Simulation summary

Within r2SCAN-D4//ωB97X-D3(BJ), gaseous Ir(OH) (name: hydroxoiridium) (remark: not checked against measurements; not a one-electron transition, so may not be a spectrum's first strong band) is found to have an ionisation energy (vertical) of 8.77 eV and an EA_vert of 1.33 eV.